{"formula": "HfSeTe", "sg": "No. 12", "xc": "r2SCAN+rVV10", "ΔH_f [eV atom⁻¹]": -1.3}